First-principles data

At the DFT (r2SCAN) level, MgSn(AsO<sub>4</sub>)<sub>2</sub> (space group C2/m) shows a minimum As–O interatomic distance of 1.63 Å, a minimum Mg–O interatomic distance of 1.98 Å and a minimum Sn–O interatomic distance of 2.02 Å.
At the r²SCAN+U level, AlCrO<sub>3</sub> (space group R-3) shows an energy offset ΔE to the next same-spin valence band of 0.00 eV.
According to r²SCAN+rVV10, CsYbGaS<sub>3</sub> (space group Cmcm) has a D(E<sub>F</sub>) of 0.55 per eV per atom.
According to r²SCAN+U, Cd<sub>6</sub>NiO<sub>8</sub> (space group Fm-3m) has an E above hull of 26 meV per atom and a mass density of 7.27 g/cm³.
At the DFT (r2SCAN) level, Pb<sub>4</sub>Zr<sub>2</sub>Ta<sub>2</sub>O<sub>13</sub> (space group P1) shows a r2SCAN band gap before spin-orbit correction of 2.26 eV.
According to DFT (r2SCAN), Sr<sub>2</sub>Au<sub>3</sub>InGa<sub>4</sub> (space group P-4m2) has an occupation n_5d per Au atom of 9.6, an occupied Au 5d band centre relative to E<sub>F</sub> of -5.07 eV, an occupation n_5s per In atom of 1.1, an occupied In 5s band centre relative to E<sub>F</sub> of -6.06 eV, an occupation n_5p per In atom of 2.3 and an occupied In 5p band centre relative to E<sub>F</sub> of -3.54 eV.
At the DFT (r2SCAN) level, LaMgGaGe<sub>2</sub> (space group P3m1) shows a V/N of 24 Å³/atom.
According to r²SCAN shifted to the HSE06 gap, AgGeTeO6 (space group C2/c) has a static index of refraction (electronic only) of 2.36, a high-frequency dielectric constant of 5.57, a RI at 589 nm of 3.32, a zero-frequency electronic birefringence Δn(0) of 0.428, a birefringence Δn at 589 nm of 1.515 and a direct absorption edge (α = 1 μm⁻¹) of 2.18 eV.
At the r²SCAN+rVV10 level, La<sub>4</sub>NSe<sub>2</sub>S (space group P2/m) shows a lightness in the CIE L*a*b* color space of 43, a color coordinate a* of 30, a b* of -8 and a C*<sub>ab</sub> of 31.
At the DFT (r2SCAN) level, La<sub>3</sub>RhO<sub>6</sub> (space group R-3) shows a conduction-band effective mass parallel to the ab plane of 12 m_0 and a m<sub>e</sub>*[001] of 14 m_0.
At the hybrid DFT (HSE06) level, Ba<sub>4</sub>Bi<sub>2</sub>S (space group I4/mmm) shows a calculated energy band gap of 1.0 eV.
At the DFT (r2SCAN) level, CuScW<sub>2</sub>O<sub>8</sub> (space group P-1) shows a modulus of rigidity of 58.9 GPa, a Young's modulus (Y) of 151 GPa, a Poisson coefficient of 0.28, a mass density of 7.02 g/cm³, a modulus of hydrostatic compression of 103 GPa and an A^U of 0.89.
According to DFT (r2SCAN), La<sub>2</sub>RhPd (space group C2/m) has a lightness in the CIE L*a*b* color space of 78, a color coordinate a* of -3, a b* of 3 and a C*<sub>ab</sub> of 4.
At the r²SCAN+rVV10 level, Sn2Sb2Te5 (space group P-3m1) shows a real permittivity ε′ at 633 nm of -7.6 and an imaginary part of the relative permittivity at 633 nm of 38.
At the r²SCAN+rVV10 level, RbPtP (space group P-6m2) shows a D(E<sub>F</sub>) of 0.78 per eV per atom.
According to DFT (r2SCAN), Ag<sub>3</sub>Al<sub>2</sub>F<sub>9</sub> (space group R-3c) has a minimum Al–F interatomic distance of 1.74 Å and a minimum Ag–F interatomic distance of 2.66 Å.